Computed values

Task: estimate the PBE result for ordered In₀.₅Ga₀.₂₅Al₀.₂₅Sb₀.₅As₀.₅ (P1) (2 + 2 superlattice).
Answer: mean nearest-neighbour (NN) distance of antimony for a coordination number of 4 2.771 Å